First-principles data

formula	symmetry	method	result
Ti4TaAl3	P4/mmm	r2SCAN meta-GGA	imaginary dielectric function ε2 (interband only) at 3 eV 15; imaginary dielectric function ε2 (interband only) at 5 eV 7.6
Sr5Pt2Au	I4/mcm	r2SCAN meta-GGA	imaginary dielectric function ε2 (interband only) at 3 eV 4.9; imaginary dielectric function ε2 (interband only) at 5 eV 4.4
SrMg3Ag	P21/m	r2SCAN meta-GGA	imaginary dielectric function ε2 (interband only) at 0.5 eV 104; imaginary dielectric function ε2 (interband only) at 0.75 eV 57; imaginary dielectric function ε2 (interband only) at 1 eV 35; imaginary dielectric function ε2 (interband only) at 1.25 eV 26; imaginary dielectric function ε2 (interband only) at 1.5 eV 18; imaginary dielectric function ε2 (interband only) at 2 eV 12
CaNiGeN	P4/nmm	r2SCAN meta-GGA	imaginary dielectric function ε2 (interband only) at 0.5 eV 0.83; imaginary dielectric function ε2 (interband only) at 0.75 eV 5.0; imaginary dielectric function ε2 (interband only) at 1 eV 9.6; imaginary dielectric function ε2 (interband only) at 1.25 eV 8.8; imaginary dielectric function ε2 (interband only) at 1.5 eV 7.1; imaginary dielectric function ε2 (interband only) at 2 eV 7.6
La3ZnGa3Ge2	P-62m	r2SCAN meta-GGA	imaginary dielectric function ε2 (interband only) at 3 eV 18; imaginary dielectric function ε2 (interband only) at 5 eV 6.0
NbV8Mo3	P3m1	r2SCAN meta-GGA	imaginary dielectric function ε2 (interband only) at 3 eV 21; imaginary dielectric function ε2 (interband only) at 5 eV 13
MgCu2-type CeOs2	-	r2SCAN meta-GGA	imaginary dielectric function ε2 (interband only) at 3 eV 23; imaginary dielectric function ε2 (interband only) at 5 eV 11
Zr3Sn2	P4/mbm	r2SCAN meta-GGA	imaginary dielectric function ε2 (interband only) at 3 eV 13; imaginary dielectric function ε2 (interband only) at 5 eV 9.6
La2CuAl3	Fmmm	r2SCAN meta-GGA	imaginary dielectric function ε2 (interband only) at 3 eV 9.3; imaginary dielectric function ε2 (interband only) at 5 eV 9.5
Mo2FeNi3	P6_3/mmc	r2SCAN meta-GGA	imaginary dielectric function ε2 (interband only) at 0.5 eV 64; imaginary dielectric function ε2 (interband only) at 0.75 eV 62; imaginary dielectric function ε2 (interband only) at 1 eV 52; imaginary dielectric function ε2 (interband only) at 1.25 eV 54; imaginary dielectric function ε2 (interband only) at 1.5 eV 50; imaginary dielectric function ε2 (interband only) at 2 eV 36
ScMgPtAu	F-43m	r2SCAN meta-GGA	imaginary dielectric function ε2 (interband only) at 3 eV 6.2; imaginary dielectric function ε2 (interband only) at 5 eV 6.3
YCuGe	P6_3/mmc	r2SCAN meta-GGA	imaginary dielectric function ε2 (interband only) at 0.5 eV 7.1; imaginary dielectric function ε2 (interband only) at 0.75 eV 5.8; imaginary dielectric function ε2 (interband only) at 1 eV 43; imaginary dielectric function ε2 (interband only) at 1.25 eV 43; imaginary dielectric function ε2 (interband only) at 1.5 eV 23; imaginary dielectric function ε2 (interband only) at 2 eV 16